First-principles data

Compound  Symmetry  Method  Result
Sb3Se4  C2/m, no. 12  r2SCAN+D4  energy per unit area required to peel a layer from the bulk 15.4 meV/Å^2; exfoliation energy E_exf (dispersion term omitted) 4.3 meV/Å^2
Fe2Nb5VSe20  Pm  r2SCAN+rVV10  energy per unit area required to peel a layer from the bulk 24.0 meV/Å^2; exfoliation energy E_exf (dispersion term omitted) 5.56 meV/Å^2
2H-WS2  P63/mmc  r2SCAN+D4  energy per unit area required to peel a layer from the bulk 20.7 meV/Å^2; exfoliation energy E_exf (dispersion term omitted) 3.59 meV/Å^2
GeSbSe  C2/m, no. 12  r2SCAN+D4  energy per unit area required to peel a layer from the bulk 19.9 meV/Å^2; exfoliation energy E_exf (dispersion term omitted) 9.22 meV/Å^2
InVTe2O8  P2_1/c, no. 14  r2SCAN+U+rVV10  energy per unit area required to peel a layer from the bulk 34.4 meV/Å^2
Ge2Se3  R-3m, no. 166  optB86b-vdW  energy per unit area required to peel a layer from the bulk 27.3 meV/Å^2
1T-NiTe2  P-3m1, no. 164  r2SCAN+rVV10  energy per unit area required to peel a layer from the bulk 35.1 meV/Å^2; exfoliation energy E_exf (dispersion term omitted) 16.61 meV/Å^2
NbSe2  C2/m  r2SCAN+rVV10  energy per unit area required to peel a layer from the bulk 26.01 meV/Å^2
CuVO(SeO3)2  P2_1/c, no. 14  r2SCAN+U+rVV10  energy per unit area required to peel a layer from the bulk 22.8 meV/Å^2
Bi4Se3S3  Pmc2_1, no. 26  r2SCAN+D4  energy per unit area required to peel a layer from the bulk 27.2 meV/Å^2; isolated-layer ionization energy IE (work function if metallic) 5.963 eV; total magnetic moment per area of an isolated single layer 0 μB per nm²; computed monolayer Eg,dir − Eg 0.04 eV; computed band gap shift of the free-standing single layer relative to the bulk 0.15 eV
rhombohedral Sb2Te3  -  r2SCAN+U+rVV10  energy per unit area required to peel a layer from the bulk 20.4 meV/Å^2
CrHfTe4  P2/m  r2SCAN+rVV10  energy per unit area required to peel a layer from the bulk 20.64 meV/Å^2
ZrS3  P2_1/m, no. 11  optB86b-vdW  energy per unit area required to peel a layer from the bulk 23.5 meV/Å^2
1T-CrTe2  -  r2SCAN+U+rVV10  energy per unit area required to peel a layer from the bulk 27.9 meV/Å^2; exfoliation energy E_exf (dispersion term omitted) 12.69 meV/Å^2
MnSnI4  C2/m  r2SCAN+rVV10  energy per unit area required to peel a layer from the bulk 12.3 meV/Å^2; exfoliation energy E_exf (dispersion term omitted) 2.04 meV/Å^2
Bi2SnS4  R-3m, no. 166  r2SCAN+rVV10  energy per unit area required to peel a layer from the bulk 17.6 meV/Å^2; exfoliation energy E_exf (dispersion term omitted) 3.05 meV/Å^2